First-principles data

* interstitial Cu atom in organosilicate glass (SiCOH) with 25% CH₂ bridges, EF halfway between the valence and conduction band edges: PBEsol on r2SCAN geometries (remark: not checked against measurements; the glass is a bond-switching model) most stable charge state 1 e
* CH₃NC(CH₃)(O)NCH₃/Cu(111): rev-vdW-DF2 shortest bond from adsorbate N to surface Cu 1.99 Å, shortest bond from adsorbate O to surface Cu 1.88 Å, longest C-N bond length within the adsorbate 1.52 Å, C-C bond length within the adsorbate 1.53 Å, C-O bond length within the adsorbate 1.36 Å